First-principles data

Crystal & System & Functional & Wiberg bond order from Ca to the ligand's O & Lowest Wiberg bond order from Ca to water & Highest Wiberg bond order from Ca to water \\
\hline
[Ca(H$_{2}$SiO$_{4}$)(H$_{2}$O)$_{6}$] dissolved in water & capped octahedral, singlet, ligand bound by 1 O, protonated at O ×2; ligand, in any protonation state: silicate & ωB97M-V/SMD//B3LYP-D4 with no outer waters & 0.06 & 0.04 & 0.07 \\